uncovered (111) face of aluminum, intact adsorbed Si(OEt)4, coverage 0.91 per nm² by r2SCAN on r2SCAN+rVV10 geometries -> work function with the adsorbate 3.02 eV